DFT results

- maslovite (BiPtTe): r²SCAN D_calc 11.62 g/cc, energy above the convex hull of competing phases -7 meV atom⁻¹, cohesion energy 3.78 eV per atom, Fermi-level density of states 0.47 per eV per atom; vs experiment: BiPtTe (maslovite, Pa-3): density = 11.81 g/cm³
- cubic LiScSb [F-43m]: r²SCAN D_calc 4.69 g/cc, energy above the convex hull of competing phases 332 meV atom⁻¹, cohesion energy 3.27 eV per atom, Fermi-level density of states 0.50 per eV per atom
- hexagonal BaInGeH [P6_3mc]: r²SCAN+rVV10 D_calc 5.47 g/cc, cohesion energy 3.38 eV per atom
- RbAg2AsS4 [I222]: r²SCAN+rVV10 D_calc 4.35 g/cc, energy above the convex hull of competing phases -6 meV atom⁻¹, cohesion energy 3.28 eV per atom
- tetragonal lead titanate [P4mm]: r²SCAN+rVV10 D_calc 7.95 g/cc, energy above the convex hull of competing phases -42 meV atom⁻¹, cohesion energy 5.90 eV per atom; vs experiment: density = 7.9 g/cm³ (single crystal)
- tetragonal LaYNi4 [P4/nmm]: r²SCAN D_calc 7.31 g/cc, energy above the convex hull of competing phases 63 meV atom⁻¹, cohesion energy 4.71 eV per atom, Fermi-level density of states 0.49 per eV per atom
- IrTe [P63/mmc]: GGA-PBE D_calc 12.82 g/cc, energy above the convex hull of competing phases 311 meV atom⁻¹, cohesion energy 4.77 eV per atom, Fermi-level density of states 0.54 per eV per atom
- monoclinic Ni3RhAs8 [P2/m]: r²SCAN D_calc 7.31 g/cc, energy above the convex hull of competing phases 16 meV atom⁻¹, cohesion energy 3.87 eV per atom, Fermi-level density of states 0.25 per eV per atom
- monoclinic ThSnF6 [P2_1]: r²SCAN+rVV10 D_calc 6.89 g/cc, energy above the convex hull of competing phases -6 meV atom⁻¹, cohesion energy 5.59 eV per atom
- orthorhombic Li2CdSnSe4 [Pmn2_1]: r²SCAN+rVV10 D_calc 4.51 g/cc, energy above the convex hull of competing phases -20 meV atom⁻¹, cohesion energy 3.27 eV per atom; vs experiment: Li2CdSnSe4 (orthorhombic): density = 4.511 g/cm³ (calculated from X-ray cell)
- BaGaSiH [P3m1]: r²SCAN+rVV10 D_calc 4.79 g/cc, energy above the convex hull of competing phases -16 meV atom⁻¹, cohesion energy 3.65 eV per atom
- tetragonal AcIr4B4 [I4/m]: r²SCAN D_calc 14.20 g/cc, energy above the convex hull of competing phases 79 meV atom⁻¹, cohesion energy 6.84 eV per atom, Fermi-level density of states 0.42 per eV per atom